Mo4Mn (R-3m) | HSE06 (remark: not the ground state; doubtful) | lowest optical phonon at the zone centre (negative if imaginary) 186.6 cm⁻¹
Ni4Sr3BaSi4 (I4mm), under an applied pressure of 3 GPa | r2SCAN | lowest optical phonon at the zone centre (negative if imaginary) 86.02 cm⁻¹
Ti4IrPt (P4/mmm) | PBEsol | lowest optical phonon at the zone centre (negative if imaginary) 86.75 cm⁻¹ | resistivity from phonons at 300 K (in the basal plane) 16.56 μΩ cm | resistivity from phonons at 300 K (along c) 24.36 μΩ cm | electron-phonon coupling constant λ 0.313 | electrons' mean free path at 300 K 7.183 nm
CuPdMgSi (F-43m) | LDA | lowest optical phonon at the zone centre (negative if imaginary) 112.5 cm⁻¹
AlTa4Ge (I422) | PET-OMAD-S (machine-learned potential) | lowest optical phonon at the zone centre (negative if imaginary) 92.03 cm⁻¹
BiSO (I4/mmm) | PBEsol | lowest optical phonon at the zone centre (negative if imaginary) 59.65 cm⁻¹
In2CdNi9 (P-3m1) | MACE-MPA-0 (machine-learned potential) | lowest optical phonon at the zone centre (negative if imaginary) 76.09 cm⁻¹
K2NiF4-type Ca2SiO4 (I4/mmm), +4.5% shear strain between [001] and [100] | rev-vdW-DF2 | lowest optical phonon at the zone centre (negative if imaginary) 196.3 cm⁻¹
2H-copper(I) aluminate, uniaxially strained by -3% along [1-100] | r2SCAN | lowest optical phonon at the zone centre (negative if imaginary) 76.80 cm⁻¹ | mean lattice thermal conductivity at 300 K 72.28 W/(m K) | lattice thermal conductivity across the c axis at 300 K 66.11 W/(m K) | lattice thermal conductivity along the c axis at 300 K 84.61 W/(m K) | mean lattice thermal conductivity at 300 K with a single isotope of each element 73.41 W/(m K) [expt.: unstrained CuAlO2 (delafossite, R-3m): thermal conductivity = 3.5 W/(m K) (298 K, bulk material), thermal conductivity = 3.5 W/(m K) (298 K)]
Rh2Cr (Immm) | MACE-MPA-0 (machine-learned potential) (remark: not the ground state) | lowest optical phonon at the zone centre (negative if imaginary) 135.6 cm⁻¹
CdScRbF6 (P312) | PET-MAD-S 1.6 (machine-learned potential) | lowest optical phonon at the zone centre (negative if imaginary) 74.87 cm⁻¹
K6OTe2 (Fm-3m) | PBEsol | lowest optical phonon at the zone centre (negative if imaginary) 35.07 cm⁻¹ | mean electronic relative permittivity 4.332 | long-wavelength refractive index (mean over directions) 2.081 | birefringence (extraordinary less ordinary index) 0.000
fluorine (Cmce), under an applied pressure of 3 GPa | LDA | lowest optical phonon at the zone centre (negative if imaginary) 65.03 cm⁻¹
Zn2RhSc (I4/mmm) | PBEsol | lowest optical phonon at the zone centre (negative if imaginary) 141.3 cm⁻¹ | resistivity from phonons at 300 K (in the basal plane) 14.67 μΩ cm | resistivity from phonons at 300 K (along c) 19.83 μΩ cm | electron-phonon coupling constant λ 0.331 | electrons' mean free path at 300 K 8.488 nm
In5AlNi2Rh4 (I4/mmm) | r2SCAN | lowest optical phonon at the zone centre (negative if imaginary) 79.61 cm⁻¹
SnCuPd2 (I4/mmm), -4.5% biaxial strain in (010), no Poisson relaxation | PBEsol | lowest optical phonon at the zone centre (negative if imaginary) 132.6 cm⁻¹
AgZr2Mg2 (I4/mmm) | r2SCAN | lowest optical phonon at the zone centre (negative if imaginary) 76.68 cm⁻¹
SnPbSc2O6 (R3), (0001) plane strained biaxially by +1% | SevenNet-l3i5 (machine-learned potential) | lowest optical phonon at the zone centre (negative if imaginary) 74.19 cm⁻¹
Ge4SeTe3 (Cmmm) | HSE06 | lowest optical phonon at the zone centre (negative if imaginary) -120.3 cm⁻¹
SnSrF6 (P312), +1.8% [11-20]/[1-100] shear strain | r2SCAN+D3(BJ)-ATM | lowest optical phonon at the zone centre (negative if imaginary) 49.87 cm⁻¹ | mean electronic relative permittivity 1.991 | long-wavelength refractive index (mean over directions) 1.411
Cu2GaAlS4 (I-42m) | r2SCAN+D3(BJ)-ATM | lowest optical phonon at the zone centre (negative if imaginary) 92.62 cm⁻¹ | mean electronic relative permittivity 6.578 | long-wavelength refractive index (mean over directions) 2.565
GaMn2Ti (Fm-3m), (001) plane strained biaxially by +1.2% | MACE-MPA-0 (machine-learned potential) | lowest optical phonon at the zone centre (negative if imaginary) 192.8 cm⁻¹
GaRhNb6 (Pm-3) | PET-OMat-S (machine-learned potential) | lowest optical phonon at the zone centre (negative if imaginary) 112.7 cm⁻¹
Al2PAs (R-3m), (0001) plane strained biaxially by +2.4% | PET-OMat-S (machine-learned potential) | lowest optical phonon at the zone centre (negative if imaginary) 59.75 cm⁻¹